formula, symmetry, case, method, remark, formation energy from the elements [eV atom⁻¹], expt.
ZrSn2S6, P-31m, -, rev-vdW-DF2, -, -0.8, -
Mn2N, "Pbcn, no. 60", spins ferromagnetic, optB88-vdW, doubtful: it includes the strain energy of another functional's geometry, -0.4, -
WTa3Se8, "P-6m2, no. 187", -, r2SCAN+rVV10, -, -0.8, -
FeMn2Si2, "Immm, no. 71", -, hybrid DFT (HSE06), doubtful: it relaxed to a cell whose proportions differ from the given one's by over 8%, -0.1, -
Pb2CuWO6, C2/m, -, DFT-PBEsol, -, -1.5, -
Li2YScTe4, "P-1, no. 2", -, DFT-PBEsol, -, -1.2, -
Sn2BiSbTe5, "P1, no. 1", P1 order with 67% unlike pairs, DFT (r2SCAN), -, -0.2, -
C22H12S4, "P-1, no. 2", -, r2SCAN+rVV10+SOC, doubtful: the cell isn't fully relaxed, 0.0, -
CaLa3Rh2Si2, P1, -, r2SCAN+rVV10, doubtful: it includes the strain energy of another functional's geometry, -0.8, -
Hf3Ti3Ru4Ir2, P4/mmm, -, r2SCAN-L, doubtful: it includes the strain energy of another functional's geometry, -0.8, -
Gd3O2F4, "I4/mmm, no. 139", -, hybrid DFT (HSE06), doubtful: it includes the strain energy of another functional's geometry, -3.6, -
Pb3Nb2O8, R-3m, -, WC, doubtful: it includes the strain energy of another functional's geometry, -1.9, -
HfZrGe2O8, P-42m, -, DFT (LDA), doubtful: it includes the strain energy of another functional's geometry, -2.8, -
PbHgS2, "P3m1, no. 156", -, DFT (r2SCAN), -, -0.4, -
In2B2N3As, "Imm2, no. 44", -, AM05, doubtful: it includes the strain energy of another functional's geometry, 0.1, -
Zr3Ir2RhAl3, P-62m, -, DFT-PBEsol, -, -0.9, -
SrZn5, "F-43m, no. 216", -, DFT (LDA), -, 0.0, -
CdSe, "P63/mmc, no. 194", started as C2/m, RPA@r2SCAN, -, -0.6, "CdSe (α, P63mc): formation enthalpy -147.1 kJ/mol (298.15 K, third-law evaluation, Knudsen effusion vapour pressure)"
C12H12Cl4N2Pd, P-1, -, r2SCAN+rVV10, doubtful: it includes the strain energy of another functional's geometry, -0.2, -
ScFeSi, Pnma, -, WC, doubtful: it includes the strain energy of another functional's geometry, -0.8, -
Cu3Al5, Pmmm, -, MACE-MPA-0 (machine-learned potential), -, -0.1, -
Mg4Se2I3Br, "Cm, no. 8", -, r2SCAN+D3(BJ), -, -1.5, -
Zn3HgCd6S2Te8, "P1, no. 1", -, DFT (r2SCAN), -, -0.6, -
Ba4Bi2O, I4mm, -, mBEEF, -, -1.6, -